DFT results

Within r²SCAN+rVV10, trichloro(cyclopentadienyl)hafnium adsorbed on a full inhibitor layer of aniline (bound by aniline + OH* → C6H6N* + H2O; 4.2 per nm²) on a-HfO2 slab with 6.7 surface OH per nm² (1.19 nm² cell) (remark: one patch of a glass that a learned potential made) is found to have a smallest separation between an Cl atom of the molecule and an H atom of an inhibitor of 2.86 Å, a h(Hf) of the precursor above the uppermost heavy atom of the unperturbed layer of 1.3 Å and a Bader net charge of the adsorbate of 0.00 e.
Within transition-state theory on optB88-vdW//r²SCAN+rVV10, MoF6 adsorbed on a full inhibitor layer of ethanol (bound by EtOH → C2H5O* + ½ H2; 6.7 per nm²) on bare W(110) (1.48 nm² cell) (remark: not checked against measurements; it binds more strongly between the inhibitors; the adsorbed precursor is ionized, so this holds only at about one per cell; with estimated vibrations) is found to have an Arrhenius activation energy of molecular desorption at 400 °C of 1.66 eV, a decadic logarithm of the molecular desorption rate constant in s⁻¹ at 250 °C of -0.7, a decadic logarithm of the molecular desorption rate constant in s⁻¹ at 400 °C of 2.9 and a decadic logarithm of the molecular desorption rate constant in s⁻¹ at 550 °C of 5.1.